Computed values

According to HSE06-D3(BJ)//r2SCAN+rVV10, the reaction O-[C3H7Cl2Si]* + HfCp(NMe2)3 → O-Hf(C5H5)(NMe2)2* + [C3H7Cl2Si]NMe2* (HfCp(NMe2)3 = (cyclopentadienyl)tris(dimethylamido)hafnium) at a full inhibitor layer of trichloro(propyl)silane (bound by Si(nPr)Cl3 + H* → SiC3H7Cl2* + HCl; 2.5 per nm²), less one molecule per cell, on amorphous HfO2 with 6.7 OH/nm² (slab cell with a surface area of 1.19 nm²) (remark: not checked against measurements; one patch of a glass that a learned potential made) has a ΔE‡ relative to the separated reactants of 0.96 eV and a ΔE‡ (from the adsorbed state) of 2.21 eV.
According to ωB97X-D3(BJ), the gas-phase ligand-exchange reaction RhCl(CO)2 + AlI3 → RhI(CO)2 + AlClI2 has a change in entropy from reactants to products at 298 K and 1 bar of 9.5 J/(mol K) and a zero-point energy correction to the reaction enthalpy of -0.1 kJ mol⁻¹.
At the PBEsol on r2SCAN geometries level, Al interstitial in a-Ru37Ta37N26 (relaxed from the largest voids, site-averaged) (remark: the same calculation in r2SCAN missed its lab check; a learned potential made the glass; single hops understate the barrier to diffusion) shows an activation energy of the lowest-barrier elementary jump of 1.29 eV and a solution energy at the transition state of the lowest-barrier hop (bulk Al reference) of 1.28 eV.
According to r2SCAN+rVV10, an isolated slab with 8 metal-atom layers built from bulk ferroelectric Pca21 ZrO2 in the (001) orientation (polar along c, 1×2 lateral cell, O²⁻ excess on the positive face and equal deficit on the negative face, each 1 per 53 Å²) (remark: not checked against measurements) has a surface formation energy (mean of both faces) of 2.13 J/m^2, a ΔE vs. bulk monoclinic (P21/c) of 478.0 meV per cation, a polymorph energy of the bulk from which the slab was cut, measured from the monoclinic (P21/c) bulk of 34.8 meV per cation and a vacuum-level shift on going from the negatively to the positively polarised face of -0.15 eV.
At the scalar-relativistic r2SCAN level, an isolated neutral Sb–Lu atom pair (lowest-lying state found, unrestricted orbitals) shows a net unpaired electron count at an internuclear distance of 0.9 Å of 2, a net unpaired electron count at an internuclear distance of 1 Å of 2, a net unpaired electron count at an internuclear distance of 1.1 Å of 2, a net unpaired electron count at an internuclear distance of 1.2 Å of 2, a net unpaired electron count at an internuclear distance of 1.3 Å of 2 and a net unpaired electron count at an internuclear distance of 1.4 Å of 2.
At the CCSD(T)//ωB97X-D3(BJ) level, the gas-phase dissociative ionization e⁻ + ZrCl2(OMe) → ZrCl(OMe) + Cl⁺ + 2 e⁻ (remark: not checked against measurements; a ground state's spin is unsure) shows a thermodynamic energy threshold E_thr at 0 K of 18.31 eV.
According to r2SCAN on HSE06 geometries, Ta_i in beta-N4Si3 (#176) (charge 0, spin 1/2, about S6 symmetry, nucleus: Ta with 6 N at 2.44 Å and 6 Si at 2.76 Å, part of the defect and with the most spin) has a ∫(ρ↑ − ρ↓) dV over the atom's Voronoi cell of 0.764 electrons.
According to r2SCAN+rVV10, SF4 on clean Co(0001) (coverage 1.19 per nm², reacted: split into SF2 (on Co) and 2 × F (on Co), 2 S-F bonds opened) (remark: this method missed its lab check; other products may be lower) has an E_ads for reactive adsorption from the gas phase (negative if exothermic) of -4.22 eV.
According to optB88-vdW//rev-vdW-DF2, SiH2I2 adsorbed on Si-terminated C54-TiSi2(111) (remark: the same calculation in rev-vdW-DF2 missed its lab check; a pose with a barely broken bond is lower; some starts fell apart, so it may be short-lived) has an energy of adsorption (negative = exothermic) of -0.58 eV and an energy of formation from HI(g), SiH4(g) and H2(g) of -1.95 eV.
According to TASK on r2SCAN geometries, Hf-doped InGaZnO4 (R3m, 6.25% of Ga sites, 7.7×10²⁰ cm⁻³) (Ga and Zn ordered into separate layers, periodic impurities in the neutral charge state, lattice vectors from r2SCAN before doping, SOC off) (remark: not checked against measurements) has a Fermi level relative to the conduction band minimum in the rigid-band model of the undoped host with the same number of electrons of 0.918 eV and a Fermi-level density of states N(EF) for the same number of electrons in rigid host bands of 1.5e+21 per eV per cm³.
At the PBEsol on r2SCAN geometries level, the (10-10) IDB* in OZn (#186) (hole concentration 2×10²⁰ cm⁻³) (remark: not checked against measurements) shows a planar fault energy of 162 mJ/m².
According to harmonic transition-state theory on RPBE//rev-vdW-DF2, the reaction MoO2Br2* → MoOBr2* + O* on Mo(110) precovered with 7.1 NH per nm² (1.12 nm² cell) (remark: the layer has a lower arrangement that the search missed; the layer rearranges into a higher form than its reference, and a lower one may exist; the search may have missed a lower arrangement of the layer; may be too fast, as any rise to the separated fragments isn't counted) has a log10 γ (reaction probability per gas-phase collision with the surface, no blocking by the layer, 300 °C) of 0.0.